{"compound": "monoclinic Sc5Ni", "space_group": "C2/m", "method": "r2SCAN meta-GGA", "Θ_CW [K]": 292}
{"compound": "CsCuBr3", "space_group": "C2221", "method": "r2SCAN+U+rVV10", "electric field gradient V_zz at Cu [×10²¹ V/m²]": -9.70, "asymmetry parameter η of the Cu EFG tensor": 0.11, "magnitude of e²qQ/h at the Cu site [MHz]": 51.6, "highest Cu NQR frequency [MHz]": 25.8}
{"compound": "orthorhombic La2Rh3Ga5", "space_group": "Ibam", "method": "r2SCAN meta-GGA", "electric field gradient V_zz at La [×10²¹ V/m²]": 4.07, "asymmetry parameter η of the La EFG tensor": 0.46, "magnitude of e²qQ/h at the La site [MHz]": 20.3, "highest La NQR frequency [MHz]": 4.24}
{"compound": "cubic Sc4Ir7P6", "space_group": "Im-3m", "method": "r2SCAN meta-GGA", "N(E_F) including spin-orbit coupling [per eV per atom]": 0.38, "cohesive energy E_c including the spin-orbit interaction [eV atom⁻¹]": 5.80}
{"compound": "orthorhombic TbNiC2", "space_group": "Amm2", "method": "r2SCAN meta-GGA", "incompressibility [GPa]": 169}
{"compound": "cubic Laves phase ScFe2", "method": "r2SCAN meta-GGA", "absorption cross section per particle volume (C_abs/V) for a small sphere immersed in water, 400 to 700 nm [μm²/μm³]": 15, "absorption cross section per particle volume (C_abs/V) for a small sphere immersed in water, 700 to 1350 nm [μm²/μm³]": 4.7}
{"compound": "tetragonal CaAg5In", "space_group": "I-4m2", "method": "r2SCAN meta-GGA", "formation enthalpy [eV atom⁻¹]": -0.19}
{"compound": "orthorhombic Rh2HfSi", "space_group": "Cmcm", "method": "r2SCAN meta-GGA", "N(E_F) including spin-orbit coupling [per eV per atom]": 0.52, "cohesive energy E_c including the spin-orbit interaction [eV atom⁻¹]": 6.33}
{"compound": "C5H10ClNO", "space_group": "P212121", "method": "r2SCAN + SOC", "magnitude of the valence-band spin splitting [meV]": 4, "spin splitting Δ_CB [meV]": 0.00}
{"compound": "C9H8N2S", "space_group": "P43", "method": "r2SCAN+rVV10", "S 3p orbital occupancy per atom": 3.8, "barycentre of the filled part of the S 3p band referenced to the valence band edge E_v [eV]": -4.11}
{"compound": "rhombohedral NaPb2PuO6", "space_group": "R3", "method": "r2SCAN+U", "magnetization M [μB/atom]": 0.10}
{"compound": "tetragonal La4Zn3Sb8", "space_group": "I-42m", "method": "r2SCAN+rVV10", "imaginary part of the interband dielectric function at 3 eV": 18, "imaginary part of the interband dielectric function at 5 eV": 8.9}
{"compound": "Pd6GaAl", "space_group": "P4/mmm", "method": "r2SCAN meta-GGA", "Pd 4d orbital occupancy per atom": 9.3, "occupied Pd 4d band centre relative to E_F [eV]": -2.78, "Ga 4s orbital occupancy per atom": 1.2, "occupied Ga 4s band centre relative to E_F [eV]": -6.32, "Ga 4p orbital occupancy per atom": 1.9, "occupied Ga 4p band centre relative to E_F [eV]": -3.84}
{"compound": "orthorhombic AgCuS", "space_group": "Fddd", "method": "r2SCAN meta-GGA", "m_e* [m₀]": 0.23}
{"compound": "orthorhombic LuAlO3", "space_group": "Cmcm", "method": "r2SCAN meta-GGA", "O 2p orbital occupancy per atom": 5.1, "barycentre of the filled part of the O 2p band referenced to the valence band edge E_v [eV]": -2.53}
{"compound": "H-type La2Si2O7", "method": "r2SCAN shifted to the HSE06 gap", "direct absorption onset at α = 1 μm⁻¹ [eV]": 6.88, "theoretical optical absorption onset relative to E_g [eV]": 0.04, "direct absorption onset at α = 10 μm⁻¹ [eV]": 7.15, "direct absorption coefficient at 589 nm [per μm]": 0.00, "photovoltaic efficiency limit of a 0.5 μm film from direct optical transitions [%]": 0.0}
{"compound": "tetragonal CsBaNp2O7", "space_group": "P4/mmm", "method": "r2SCAN meta-GGA", "density-of-states mass of conduction electrons [m₀]": 4.5, "effective conduction band density of states (300 K) [per cm³]": 2.4e+20, "splitting between the lowest CB and the next like-spin CB [eV]": 0.00, "ΔE from CBM to opposite-spin CBM [eV]": 0.23, "hole effective mass m_h* [m₀]": 3.2, "hole DOS mass m_dh [m₀]": 3.2}
{"compound": "monoclinic Cs2GeF4", "space_group": "P2_1/m", "method": "r2SCAN meta-GGA", "m_e* [m₀]": 2.00}
{"compound": "tetragonal Ca2SnSbN", "space_group": "P4/mmm", "method": "r2SCAN meta-GGA", "⟨q_Bader⟩(Ca) [e]": 1.42, "⟨q_Bader⟩(Sn) [e]": 0.34, "⟨q_Bader⟩(Sb) [e]": -1.46, "⟨q_Bader⟩(N) [e]": -1.73}
{"compound": "La6Se5", "space_group": "C2/m", "method": "r2SCAN+rVV10", "electronic DOS at the Fermi energy [per eV per atom]": 0.61}
{"compound": "CsK2ScCl6", "space_group": "R3", "method": "HSE06 hybrid DFT", "theoretical minimum direct band gap [eV]": 5.87, "theoretical energy gap including spin-orbit interaction [eV]": 5.82}
{"compound": "rhombohedral ordered CuTe0.5S0.5", "space_group": "R3m", "method": "r2SCAN meta-GGA", "VLT (10 nm film) [%]": 78, "hyperbolic bandwidth [eV]": 0.00, "average interband dielectric loss factor ε″ over the 800–2500 nm band": 17}
{"compound": "monoclinic CuZnF4", "space_group": "C2/c", "method": "r2SCAN+U", "shortest Cu–F distance [Å]": 1.91, "shortest Zn–F distance [Å]": 1.95}
{"compound": "orthorhombic BaSr2ZrO5", "space_group": "Immm", "method": "r2SCAN meta-GGA", "formation enthalpy [eV atom⁻¹]": -3.26}
{"compound": "hexagonal Hf4AuAlN2", "space_group": "P-6m2", "method": "r2SCAN meta-GGA", "Hf-5d N(E_F) per eV per Hf atom": 0.46, "Au-5d N(E_F) per eV per Au atom": 0.11, "Al-3p N(E_F) per eV per Al atom": 0.12, "N-2p N(E_F) per eV per N atom": 0.057}
{"compound": "V3Zn3N", "space_group": "Fd-3m", "method": "r2SCAN meta-GGA", "reflectance at a wavelength of 450 nm [%]": 50, "reflectance at a wavelength of 550 nm [%]": 49, "reflectance at a wavelength of 633 nm [%]": 50, "reflectance at a wavelength of 650 nm [%]": 52}
{"compound": "Zr3Ag2In4", "space_group": "C2/m", "method": "r2SCAN meta-GGA", "electronic DOS at the Fermi energy [per eV per atom]": 0.41}
{"compound": "orthorhombic InAsSe3", "space_group": "Cmc2_1", "method": "r2SCAN+rVV10", "a-axis hole effective mass [m₀]": 0.33, "c-axis hole effective mass [m₀]": 0.59, "hole effective mass along the b axis [m₀]": 3.1}
{"compound": "triclinic AgNi(SO4)2", "space_group": "P-1", "method": "r2SCAN+U", "density-of-states mass of conduction electrons [m₀]": 10, "effective conduction band density of states (300 K) [per cm³]": 7.9e+20, "splitting between the lowest CB and the next like-spin CB [eV]": 0.00, "hole effective mass m_h* [m₀]": 16, "hole DOS mass m_dh [m₀]": 12, "N_V (300 K) [per cm³]": 1.1e+21}
{"compound": "monoclinic Li3OsH7", "space_group": "Cm", "method": "r2SCAN shifted to the HSE06 gap", "long-wavelength refractive index": 2.01, "high-frequency dielectric constant": 4.03, "RI at 589 nm": 2.06, "long-wavelength Δn": 0.056, "birefringence Δn at 589 nm": 0.062, "Abbe number V_d": 30}
{"compound": "tetragonal ScPd14Ga", "space_group": "P4/mmm", "method": "r2SCAN meta-GGA", "formation enthalpy [eV atom⁻¹]": -0.34}
{"compound": "trigonal TlAgTeCl6", "space_group": "P312", "method": "r2SCAN shifted to the HSE06 gap + SOC", "RI at 589 nm (polarization ⊥ c)": 2.27, "n (E ∥ c, λ = 589 nm)": 2.23}